Simulation summary

With DFT (PBEsol), we obtain for the (110) surface of WMoGe2Si2 (P4/mmm) (6.9 Å film) a work function of 4.40 eV.